AuCuGeSe<sub>3</sub> (P2<sub>1</sub>/c, monoclinic) by r2SCAN+rVV10 => formation energy -0.18 eV per atom
Bi<sub>3</sub>Sn<sub>2</sub>Cu (Imm2, orthorhombic) by r2SCAN+rVV10 => formation energy 0.17 eV per atom
FeW<sub>7</sub>Ti<sub>2</sub> (P4/mmm, tetragonal) by r²SCAN => formation energy -0.05 eV per atom
CuPt<sub>4</sub>Sb<sub>3</sub> (R-3m, rhombohedral) by r2SCAN+rVV10 => formation energy -0.35 eV per atom
K2CrMnH7 (Pca21) by r²SCAN => formation energy -0.18 eV per atom
NiLi<sub>5</sub>N<sub>2</sub> (P6/mmm, hexagonal) by r²SCAN => formation energy -0.41 eV per atom
AuTaO4 (Cmmm) by r²SCAN => formation energy -1.73 eV per atom
BaSiO3 (P212121) by r²SCAN => formation energy -3.23 eV per atom [measured: formation enthalpy = -1623.6 kJ/mol (298 K)]
Mn<sub>2</sub>Na<sub>3</sub>P<sub>3</sub> (Cmcm, orthorhombic) by r²SCAN => formation energy -0.55 eV per atom
Ga<sub>2</sub>GeO<sub>5</sub> (P2<sub>1</sub>/c, monoclinic), spin-paired calculation by r²SCAN => formation energy -1.97 eV per atom
Ni<sub>6</sub>Y<sub>3</sub>N (C2/m, monoclinic) by r²SCAN => formation energy -0.59 eV per atom
CrPa<sub>2</sub>Si<sub>2</sub> (C2/m, monoclinic) by r²SCAN => formation energy -0.43 eV per atom
BiInO<sub>3</sub> (bismuth indate) (Pnma, orthorhombic) by r²SCAN => formation energy -1.53 eV per atom
AlTaCu<sub>2</sub> (Fm-3m, cubic) by r²SCAN => formation energy -0.03 eV per atom
SnBiCl<sub>5</sub> (P2<sub>1</sub>, monoclinic) by r2SCAN+rVV10 => formation energy -1.21 eV per atom
AlYB<sub>4</sub> (P4/mmm, tetragonal) by r²SCAN => formation energy -0.37 eV per atom
NbY<sub>2</sub>S<sub>5</sub> (P-1, triclinic) by r2SCAN+rVV10 => formation energy -1.90 eV per atom
AgGa4P3Se2 (C2) by r2SCAN+rVV10 => formation energy -0.47 eV per atom
MgTe (magnesium telluride) (P4<sub>2</sub>/mnm, tetragonal) by r2SCAN+rVV10 => formation energy -0.99 eV per atom [measured: MgTe (wurtzite, P63mc): formation enthalpy = -209.2 kJ/mol, or -1.084 eV/atom (298 K)]
B1 aluminium nitride by r²SCAN => formation energy -1.46 eV per atom [measured: AlN (P63mc): formation enthalpy = -76.5 kcal/mol, or -1.66 eV/atom (298 K)]
Mn<sub>6</sub>V<sub>3</sub>C (I4/mmm, tetragonal) by r²SCAN => formation energy -0.18 eV per atom
BaAgO2 (P4/mmm) by HSE06 => formation energy -1.36 eV per atom
CoGeS<sub>3</sub> (Cc, monoclinic) by r²SCAN => formation energy -0.39 eV per atom
WTaCaC (Amm2, orthorhombic) by r²SCAN => formation energy -0.31 eV per atom